[HSE06+SOC] triclinic NH4Ge3O4(BO4) (P-1), holes in the valence band (remark: The holes are so heavy that they may hop rather than move in bands, which the calculation assumes): Seebeck coefficient at 300 K (doping 1e+18 per cm³) = 743 μV/K, Seebeck coefficient at 300 K (doping 1e+19 per cm³) = 545 μV/K, Seebeck coefficient at 300 K (doping 1e+20 per cm³) = 346 μV/K, Seebeck coefficient at 300 K (doping 1e+21 per cm³) = 138 μV/K
[r²SCAN+SOC] B-Ta2O5 (C2/c), electrons: Seebeck coefficient at 300 K (doping 1e+18 per cm³) = -726 μV/K, Seebeck coefficient at 300 K (doping 1e+19 per cm³) = -528 μV/K, Seebeck coefficient at 300 K (doping 1e+20 per cm³) = -332 μV/K, Seebeck coefficient at 300 K (doping 1e+21 per cm³) = -155 μV/K
[HSE06+SOC] orthorhombic Ca2MgAsP (Cmc21), holes in the valence band: Seebeck coefficient at 300 K (doping 1e+18 per cm³) = 519 μV/K, Seebeck coefficient at 300 K (doping 1e+19 per cm³) = 325 μV/K, Seebeck coefficient at 300 K (doping 1e+20 per cm³) = 156 μV/K, Seebeck coefficient at 300 K (doping 1e+21 per cm³) = 58 μV/K
[r²SCAN+SOC] triclinic Pb2B2O5 (P1), electrons in the conduction band: Seebeck coefficient at 300 K (doping 1e+18 per cm³) = -549 μV/K, Seebeck coefficient at 300 K (doping 1e+19 per cm³) = -352 μV/K, Seebeck coefficient at 300 K (doping 1e+20 per cm³) = -168 μV/K, Seebeck coefficient at 300 K (doping 1e+21 per cm³) = -46 μV/K
[HSE06+SOC] orthorhombic BaP10 (Cmc21), electrons in the conduction band: Seebeck coefficient at 300 K (doping 1e+18 per cm³) = -635 μV/K, Seebeck coefficient at 300 K (doping 1e+19 per cm³) = -437 μV/K, Seebeck coefficient at 300 K (doping 1e+20 per cm³) = -244 μV/K, Seebeck coefficient at 300 K (doping 1e+21 per cm³) = -82 μV/K
[HSE06+SOC] orthorhombic LaScS3 (Pnma), holes in the valence band: Seebeck coefficient at 300 K (doping 1e+18 per cm³) = 433 μV/K, Seebeck coefficient at 300 K (doping 1e+19 per cm³) = 242 μV/K, Seebeck coefficient at 300 K (doping 1e+20 per cm³) = 98 μV/K, Seebeck coefficient at 300 K (doping 1e+21 per cm³) = 47 μV/K
[HSE06+SOC] tetragonal CdBeTe2 (I-42d), electrons in the conduction band: Seebeck coefficient at 300 K (doping 1e+18 per cm³) = -452 μV/K, Seebeck coefficient at 300 K (doping 1e+19 per cm³) = -261 μV/K, Seebeck coefficient at 300 K (doping 1e+20 per cm³) = -120 μV/K, Seebeck coefficient at 300 K (doping 1e+21 per cm³) = -49 μV/K
[HSE06+SOC] Cu6SnWS8 (F-43m), electrons: Seebeck coefficient at 300 K (doping 1e+18 per cm³) = -316 μV/K, Seebeck coefficient at 300 K (doping 1e+19 per cm³) = -140 μV/K, Seebeck coefficient at 300 K (doping 1e+20 per cm³) = -51 μV/K, Seebeck coefficient at 300 K (doping 1e+21 per cm³) = -61 μV/K
[r²SCAN+SOC] RbCu2TaTe4 (Ama2), holes (remark: The undoped crystal's own electrons and holes change the coefficient by 10 μV/K or more up to 10¹⁸ per cm³ at 900 K, and the second set's often at heavier doping and lower temperature too. Those values hang on the gap, and on giving electrons and holes the same relaxation time. r2SCAN usually makes a gap too narrow. HSE06 gives these bands a gap of 1.70 eV): Seebeck coefficient at 300 K (doping 1e+18 per cm³) = 527 μV/K, Seebeck coefficient at 300 K (doping 1e+19 per cm³) = 331 μV/K, Seebeck coefficient at 300 K (doping 1e+20 per cm³) = 155 μV/K, Seebeck coefficient at 300 K (doping 1e+21 per cm³) = 50 μV/K
[HSE06+SOC] tetragonal Na2UF8 (I4/mmm), holes in the valence band (remark: The holes are so heavy that they may hop rather than move in bands, which the calculation assumes): Seebeck coefficient at 300 K (doping 1e+18 per cm³) = 695 μV/K, Seebeck coefficient at 300 K (doping 1e+19 per cm³) = 497 μV/K, Seebeck coefficient at 300 K (doping 1e+20 per cm³) = 302 μV/K, Seebeck coefficient at 300 K (doping 1e+21 per cm³) = 133 μV/K
[r²SCAN+SOC] orthorhombic LuAP (Imma), holes in the valence band: Seebeck coefficient at 300 K (doping 1e+18 per cm³) = 688 μV/K, Seebeck coefficient at 300 K (doping 1e+19 per cm³) = 490 μV/K, Seebeck coefficient at 300 K (doping 1e+20 per cm³) = 294 μV/K, Seebeck coefficient at 300 K (doping 1e+21 per cm³) = 110 μV/K
[HSE06+SOC] tungstenite (tungsten disulfide) (P63/mmc), holes in the valence band: Seebeck coefficient at 300 K (doping 1e+18 per cm³) = 432 μV/K, Seebeck coefficient at 300 K (doping 1e+19 per cm³) = 238 μV/K, Seebeck coefficient at 300 K (doping 1e+20 per cm³) = 81 μV/K, Seebeck coefficient at 300 K (doping 1e+21 per cm³) = 35 μV/K
[r²SCAN+SOC] monoclinic Ca3Ga2N4 (C2/c), holes in the valence band: Seebeck coefficient at 300 K (doping 1e+18 per cm³) = 483 μV/K, Seebeck coefficient at 300 K (doping 1e+19 per cm³) = 288 μV/K, Seebeck coefficient at 300 K (doping 1e+20 per cm³) = 123 μV/K, Seebeck coefficient at 300 K (doping 1e+21 per cm³) = 54 μV/K
[HSE06+SOC] rhombohedral BaAl2Sb2O7 (R32), holes in the valence band: Seebeck coefficient at 300 K (doping 1e+18 per cm³) = 588 μV/K, Seebeck coefficient at 300 K (doping 1e+19 per cm³) = 391 μV/K, Seebeck coefficient at 300 K (doping 1e+20 per cm³) = 204 μV/K, Seebeck coefficient at 300 K (doping 1e+21 per cm³) = 73 μV/K
[r²SCAN+SOC] GaO (P41212), electrons: Seebeck coefficient at 300 K (doping 1e+18 per cm³) = -596 μV/K, Seebeck coefficient at 300 K (doping 1e+19 per cm³) = -399 μV/K, Seebeck coefficient at 300 K (doping 1e+20 per cm³) = -213 μV/K, Seebeck coefficient at 300 K (doping 1e+21 per cm³) = -80 μV/K
[HSE06+SOC] cubic LaGaF6 (Fm-3m), electrons in the conduction band: Seebeck coefficient at 300 K (doping 1e+18 per cm³) = -442 μV/K, Seebeck coefficient at 300 K (doping 1e+19 per cm³) = -248 μV/K, Seebeck coefficient at 300 K (doping 1e+20 per cm³) = -88 μV/K
[HSE06+SOC] BaInAlF6 (P3m1), holes: Seebeck coefficient at 300 K (doping 1e+18 per cm³) = 680 μV/K, Seebeck coefficient at 300 K (doping 1e+19 per cm³) = 483 μV/K, Seebeck coefficient at 300 K (doping 1e+20 per cm³) = 289 μV/K, Seebeck coefficient at 300 K (doping 1e+21 per cm³) = 127 μV/K
[r²SCAN+SOC] tetragonal In2WO6 (P42/mnm), electrons in the conduction band: Seebeck coefficient at 300 K (doping 1e+18 per cm³) = -447 μV/K, Seebeck coefficient at 300 K (doping 1e+19 per cm³) = -254 μV/K, Seebeck coefficient at 300 K (doping 1e+20 per cm³) = -95 μV/K, Seebeck coefficient at 300 K (doping 1e+21 per cm³) = -27 μV/K
[HSE06+SOC] KH3F4 (R-3c), electrons: Seebeck coefficient at 300 K (doping 1e+18 per cm³) = -425 μV/K, Seebeck coefficient at 300 K (doping 1e+19 per cm³) = -233 μV/K, Seebeck coefficient at 300 K (doping 1e+20 per cm³) = -79 μV/K
[r²SCAN+SOC] rhombohedral magnesium zirconate (R-3), electrons in the conduction band: Seebeck coefficient at 300 K (doping 1e+18 per cm³) = -797 μV/K, Seebeck coefficient at 300 K (doping 1e+19 per cm³) = -599 μV/K, Seebeck coefficient at 300 K (doping 1e+20 per cm³) = -400 μV/K, Seebeck coefficient at 300 K (doping 1e+21 per cm³) = -201 μV/K
[r²SCAN+SOC] orthorhombic InAlS3 (Cmc21), electrons in the conduction band: Seebeck coefficient at 300 K (doping 1e+18 per cm³) = -374 μV/K, Seebeck coefficient at 300 K (doping 1e+19 per cm³) = -191 μV/K, Seebeck coefficient at 300 K (doping 1e+20 per cm³) = -94 μV/K, Seebeck coefficient at 300 K (doping 1e+21 per cm³) = -60 μV/K
[r²SCAN+SOC] trigonal Ba3Bi2MgO9 (P-3m1), holes in the valence band (remark: The undoped crystal's own electrons and holes change the coefficient by 10 μV/K or more up to 10²¹ per cm³ at 300 K, up to 10²¹ at 600 K and up to 10²¹ at 900 K, and the second set's often at heavier doping and lower temperature too. Those values, of which some even have their sign reversed, hang on the overlap, and on giving electrons and holes the same relaxation time. r2SCAN can close a real gap. HSE06 gives these bands a gap of 0.74 eV): Seebeck coefficient at 300 K (doping 1e+18 per cm³) = -23 μV/K, Seebeck coefficient at 300 K (doping 1e+19 per cm³) = -8 μV/K, Seebeck coefficient at 300 K (doping 1e+20 per cm³) = 107 μV/K, Seebeck coefficient at 300 K (doping 1e+21 per cm³) = 142 μV/K
[r²SCAN+SOC] BaCaAs2 (P-62m), electrons (remark: The undoped crystal's own electrons and holes change the coefficient by 10 μV/K or more up to 10¹⁸ per cm³ at 300 K, up to 10¹⁹ at 600 K and up to 10²⁰ at 900 K, and the second set's often at heavier doping and lower temperature too. Those values hang on the gap, and on giving electrons and holes the same relaxation time. r2SCAN usually makes a gap too narrow. HSE06 gives these bands a gap of 0.46 eV): Seebeck coefficient at 300 K (doping 1e+18 per cm³) = -376 μV/K, Seebeck coefficient at 300 K (doping 1e+19 per cm³) = -332 μV/K, Seebeck coefficient at 300 K (doping 1e+20 per cm³) = -169 μV/K, Seebeck coefficient at 300 K (doping 1e+21 per cm³) = -14 μV/K
[HSE06+SOC] monoclinic La2MgPdO6 (P21/c), holes in the valence band: Seebeck coefficient at 300 K (doping 1e+18 per cm³) = 707 μV/K, Seebeck coefficient at 300 K (doping 1e+19 per cm³) = 509 μV/K, Seebeck coefficient at 300 K (doping 1e+20 per cm³) = 313 μV/K, Seebeck coefficient at 300 K (doping 1e+21 per cm³) = 131 μV/K
[HSE06+SOC] monoclinic CuP3O8 (C2/m), holes in the valence band (remark: The holes are so heavy that they may hop rather than move in bands, which the calculation assumes): Seebeck coefficient at 300 K (doping 1e+18 per cm³) = 801 μV/K, Seebeck coefficient at 300 K (doping 1e+19 per cm³) = 603 μV/K, Seebeck coefficient at 300 K (doping 1e+20 per cm³) = 404 μV/K, Seebeck coefficient at 300 K (doping 1e+21 per cm³) = 203 μV/K
[HSE06+SOC] AgCuIn2Te4 (I-4), electrons: Seebeck coefficient at 300 K (doping 1e+18 per cm³) = -179 μV/K, Seebeck coefficient at 300 K (doping 1e+19 per cm³) = -59 μV/K, Seebeck coefficient at 300 K (doping 1e+20 per cm³) = -42 μV/K
[HSE06+SOC] SrZrV2O8 (C2/m), holes: Seebeck coefficient at 300 K (doping 1e+18 per cm³) = 626 μV/K, Seebeck coefficient at 300 K (doping 1e+19 per cm³) = 428 μV/K, Seebeck coefficient at 300 K (doping 1e+20 per cm³) = 236 μV/K, Seebeck coefficient at 300 K (doping 1e+21 per cm³) = 90 μV/K
[r²SCAN+SOC] orthorhombic BaGeN2 (Cmce), electrons in the conduction band: Seebeck coefficient at 300 K (doping 1e+18 per cm³) = -360 μV/K, Seebeck coefficient at 300 K (doping 1e+19 per cm³) = -175 μV/K, Seebeck coefficient at 300 K (doping 1e+20 per cm³) = -53 μV/K, Seebeck coefficient at 300 K (doping 1e+21 per cm³) = -52 μV/K
[r²SCAN+SOC] Ba2ScGaO5 (Imma), electrons: Seebeck coefficient at 300 K (doping 1e+18 per cm³) = -432 μV/K, Seebeck coefficient at 300 K (doping 1e+19 per cm³) = -239 μV/K, Seebeck coefficient at 300 K (doping 1e+20 per cm³) = -85 μV/K, Seebeck coefficient at 300 K (doping 1e+21 per cm³) = -22 μV/K
[r²SCAN+SOC] tetragonal Cs2PtH4 (P42/mnm), holes in the valence band (remark: The holes are so heavy that they may hop rather than move in bands, which the calculation assumes): Seebeck coefficient at 300 K (doping 1e+18 per cm³) = 782 μV/K, Seebeck coefficient at 300 K (doping 1e+19 per cm³) = 584 μV/K, Seebeck coefficient at 300 K (doping 1e+20 per cm³) = 385 μV/K, Seebeck coefficient at 300 K (doping 1e+21 per cm³) = 188 μV/K
[r²SCAN+SOC] orthorhombic K2CuVSe4 (Fddd), holes in the valence band (remark: The undoped crystal's own electrons and holes change the coefficient by 10 μV/K or more up to 10¹⁸ per cm³ at 900 K, and the second set's often at heavier doping and lower temperature too. Those values hang on the gap, and on giving electrons and holes the same relaxation time. r2SCAN usually makes a gap too narrow. HSE06 gives these bands a gap of 1.89 eV): Seebeck coefficient at 300 K (doping 1e+18 per cm³) = 638 μV/K, Seebeck coefficient at 300 K (doping 1e+19 per cm³) = 440 μV/K, Seebeck coefficient at 300 K (doping 1e+20 per cm³) = 243 μV/K, Seebeck coefficient at 300 K (doping 1e+21 per cm³) = 81 μV/K
[r²SCAN+SOC] tetragonal RbInTe2 (I4/mcm), holes in the valence band: Seebeck coefficient at 300 K (doping 1e+18 per cm³) = 486 μV/K, Seebeck coefficient at 300 K (doping 1e+19 per cm³) = 296 μV/K, Seebeck coefficient at 300 K (doping 1e+20 per cm³) = 147 μV/K, Seebeck coefficient at 300 K (doping 1e+21 per cm³) = 54 μV/K